DFT results

## rutile GeO2, Y_Ge, ground-state configuration in each charge state
HSE06 results
remark: not checked against measurements
relaxation volume ΔV_rel of the 0 charge state: 16.7 Å³